crystal, space group, system, method, 50% thermal conductivity accumulation frequency at 100 nm grain size [cm⁻¹], 90% thermal conductivity accumulation frequency at 100 nm grain size [cm⁻¹]
MgCo₃MnO₈, #5, at 300 K, r2SCAN+U, 154, 334
Hf2N2Se, P63/mmc, at 300 K, r²SCAN, 111, 192
GaSiS3, P-31m, at 300 K, r2SCAN+rVV10, 51, 163
MgHfNi₂Bi₂, #122, at 600 K, r²SCAN, 55, 103
BaCa4Cu2N4, P4/ncc, at 600 K, r²SCAN, 66, 209